compound; symmetry; system; theory; remark; activation energy of diffusion with equilibrium vacancies (Rh-rich) [eV]; activation energy of diffusion with equilibrium vacancies (Al-rich) [eV]
RhAl; Pm-3m; palladium diffusion by exchange with a vacancy, on Al's site, paired with a vacancy of Al, rich limits set by the pure elements or spontaneous vacancies, ignoring other compounds; optB86b-vdW on r2SCAN geometries; "the same calculation in r2SCAN missed its lab check; may not be converged with the cell's size; an upper bound; diffusion in real samples may be far faster"; 3.04; 4.77